Calculated properties

a 6-atom Zn cluster on Rh(111), lowest heaped or upright form | GGA-PBEsol | shortest Zn-Zn distance within the cluster 2.47 Å | shortest distance to a surface Rh atom 2.49 Å | net Bader charge on the cluster 1.24 e | net Hirshfeld spin moment on the cluster 0.0 μB | adhesion energy against the free cluster frozen in this shape (positive if bound) 10.62 eV